Calculated properties

crystal  space group  functional  remark  formation energy per atom [eV/atom]
NbHfSTe3  P3m1, no. 156  LAK  doubtful: it includes the strain energy of another functional's geometry  -0.79
Re4S3Se4Te  Cm, no. 8  PBE+D3(BJ)  -  -0.26
Mn2PdZn  P4/mmm, no. 123  PET-OMat-S (machine-learned potential)  not the ground state  -0.07
Zr3TiO6Te2  Pm  r²SCAN  -  -2.80
HfTiN2  P4/mmm, no. 123  PBEsol  doubtful: it includes the strain energy of another functional's geometry  -2.02
KScTi2O6  P4/mmm  r²SCAN  -  -3.08
PtNi3Ge4  Pm  SevenNet-l3i5 (machine-learned potential)  -  -0.37
ScSbO4  P-4m2, no. 115  PBE  -  -2.08
LuMgAlC2  P-4m2, no. 115  PET-OMAD-S (machine-learned potential)  -  0.14
SrTi2HfO6  P4/mmm, no. 123  optB88-vdW  doubtful: it includes the strain energy of another functional's geometry  -3.21
TiTaRuCo  P4mm, no. 99  r²SCAN  -  -0.48
NbMoN2  P-3m1, no. 164  PET-OMAD-S (machine-learned potential)  doubtful: the cell's symmetry or starting geometry may have kept it from a lower structure  -0.89
SnSc2Te4  R-3m, no. 166  rev-vdW-DF2  doubtful: it includes the strain energy of another functional's geometry  -0.91
Ru3Ir  Pmm2, no. 25  LAK  -  -0.06
YVSe2Te2  P-6m2, no. 187  PBE+D3(BJ)  -  -0.71
Sr3Ti2SnO9  P4/mmm, no. 123  r²SCAN  -  -3.15